With PBEsol on HSE06 geometries, we obtain for Hg on Ga's site in beta-Ga2O3 (space group C2/m) (charge +1, spin 1, on the Ga site with 6 O at a mean 2.00 Å, about Cs symmetry, nucleus: O with 3 Ga at 1.89 to 2.13 Å and 1 Hg at 2.14 Å, 2.14 Å from the atom with the most spin) a ¹⁷O Fermi contact term of -17.4 MHz, a ¹⁷O dipolar hyperfine coupling T (A∥ = a_iso + 2T) of -19.4 MHz, a CQ(¹⁷O) of -3.63 MHz and a Voronoi atomic spin population ρ of 0.237 electrons.
Calculations on substitutional Pt on the Ti site in tetragonal SrTiO₃ (space group I4/mcm, No. 140) (charge -1, spin 1/2, about C1 symmetry, nucleus: O with 1 Ti at 1.81 Å, 1 Pt at 2.17 Å and 3 Sr at 2.53 to 2.91 Å, 2.17 Å from the atom with the most spin) with PBEsol on HSE06 geometries (remark: some of the distortion may be the host's own) yield a ¹⁷O Fermi contact term of -111 MHz, a ¹⁷O dipolar hyperfine coupling T (A∥ = a_iso + 2T) of -16.3 MHz, a CQ(¹⁷O) of -3.70 MHz and a Voronoi atomic spin population ρ of 0.114 electrons.